DFT (PBEsol) predicts that SnCaK2O4 (P2/m, #10) has a static dielectric constant ε_0 of 12.1.
DFT (LDA) predicts that Bi2WO6 (bismuth tungstate) (Aea2, #41) has a calculated smallest direct gap of 2.131 eV.
PET-OMat-S (machine-learned potential) gives LiCu2Ni (P4/mmm) a frequency of the highest optical mode at Γ in the computed cell of 435.6 1/cm and an E_mix (ref. LiCu3 and LiNi3, both Pm-3m) of -7.740 meV/atom.
DFT (PBEsol) gives Ag2Au (I4/mmm) (+3% biaxial strain in the (001) plane) a wavenumber of the lowest-lying optical phonon at the Brillouin zone centre (negative if imaginary) of 95.41 1/cm.
bond-order (force field) gives Cd5Se3Te2 (R3m, #160) (-0.75% uniaxial strain along [0001]) an energy difference ΔE with respect to the unstrained lattice of 0.305 meV/atom and a stress along the uniaxial loading direction (positive for tension) of -0.433 GPa.
PET-MAD-S 1.6+D3(BJ) (machine-learned potential) predicts that GaInLu2N4 (Amm2, #38) has a mean atomic volume of 14.8 A^3/atom.
DFT (PBEsol) predicts that SnAlAg2 (P4/mmm, #123) has a DOS within ~0.2 eV of E_F of 0.315 states/eV per atom, a C11 of 123.3 GPa, a C12 of 67.91 GPa, a C13 of 69.58 GPa, a C33 of 126.9 GPa and a C44 of -6.42 GPa.
rVV10 gives FeNiS2 (P-4m2, #115) a formation energy of -0.48 eV atom⁻¹.
DFT (PBEsol) predicts that CdCaNaSb (F-43m, #216) has a bulk modulus B of 34 GPa.
PBEsol+D3(BJ)-ATM+SOC gives Au2Na4PAs (Amm2, #38) a calculated E_gap of 0.00 eV.
SCAN+rVV10 gives CdAs2PbO6 (R3, #146) a calculated E_gap of 1.44 eV.
DFT (r2SCAN) gives Nb4Hf (C2/m, #12) a mean atomic volume of 18.8 A^3/atom.
MGGAC gives ZrAl3-type InPd3 (I4/mmm, #139) a DOS within ~0.2 eV of E_F of 0.280 states/eV per atom.
TPSS gives AlTaN (P4/nmm, #129) a DOS within ~0.2 eV of E_F of 0.364 states/eV per atom.
DFT (r2SCAN) predicts that Ba2AlNbO6 (Fm-3m) has a static dielectric constant ε_0 of 27.9.
DFT (LDA) predicts that rhombohedral bismuth (-1.5% uniaxial strain along [1-100]) has a DOS within ~0.2 eV of E_F of 0.102 states/eV per atom, an energy difference ΔE with respect to the unstrained lattice of 1.349 meV/atom and a stress along the uniaxial loading direction (positive for tension) of -0.842 GPa.
r2SCAN+rVV10 gives ZrTiSSe3 (P3m1, #156) (on the lattice of TiPtSSe3) (remark: without LO-TO splitting) a highest-frequency Γ mode without LO–TO splitting of 349 1/cm.
B1WC gives TiCsO6Cl (P312, #149) a calculated smallest direct gap of 2.945 eV.
r2SCAN+rVV10 predicts that Mg3CdSTe3 (R3m, #160) has a formation energy of -1.01 eV atom⁻¹.
r2SCANh gives CdNa2Cl4 (Cmmm, #65) (on the lattice of Na2CdBr4) a calculated E_gap of 5.10 eV.
DFT (r2SCAN) gives SnHgF6 (R-3, #148) a static dielectric constant ε_0 of 7.0.
PBE0 predicts that Zn2HgMgTe4 (P3m1, #156) has a C33 of 82.57 GPa, a C44 of 15.10 GPa, a polycrystalline Poisson's ratio ν (Hill average) of 0.316, a polycrystalline longitudinal sound velocity of 3.429 km/s, a transverse wave speed c_T in a polycrystalline solid of 1.780 km/s and a Debye temperature Θ_D from the average sound velocity of 187.5 K.
DFT (PBEsol) predicts that HfSr2S4 (Pbam, #55) has a calculated smallest direct gap of 1.299 eV.
PET-OMat-S (machine-learned potential) gives NbZrSi2Sb2 (P4mm, #99) a formation energy of -0.51 eV atom⁻¹.